HSE06+D3 predicts that orthorhombic IOF3 (P2_12_12_1) has a total magnetic moment per atom of 0.0 μB/atom.